Calculated properties

a-InGaZnO4 (low density, 4.75 g/cc), O atom (bonded to 2 In and 1 Ga; 3.66 Å from the defect) at an O vacancy holding one H (charge -1; as H on metal; the missing O was bonded to 1 In, 1 Ga and 1 Zn; nearest metals In at 2.0 Å, Zn at 2.0 Å, Ga at 2.0 Å, Ga at 3.0 Å and Zn at 3.7 Å) | r2SCAN (remark: not checked against measurements; a learned potential made the glass; it may ionize in a larger cell; metals trap two of the electrons, and in HSE06 such forms are almost never as stable as charge +1; without the cell's charged background, about 0.2 eV higher per unit of positive charge; with the core hole its sign may differ) | initial-state chemical shift of the O 1s binding energy from its mean in the defect-free film -0.16 eV | O 1s binding energy shift in the initial-state approximation, relative to the same atom without the defect -0.37 eV
α-cristobalite SiO2(101) with single silanols (one OH per surface Si) at 4.9 per nm², reaction O-Zr(NMe2)3* + H → O-Zr(NMe2)2* + HNMe2 (ligand's removal by a hydrogen atom; following O-H* + Zr(NMe2)4 → O-Zr(NMe2)3* + HNMe2; the grafted Zr is bonded to one O and one OH of the surface), 1.63 nm² cell | HSE06-D3(BJ)//r2SCAN+rVV10 (remark: not checked against measurements; other bonds change too) | net reaction energy including product desorption, from separated reactants to separated products -0.96 eV | ΔE_rxn from the separated reactants to the adsorbed products, prior to desorption -1.65 eV | product desorption energy 0.68 eV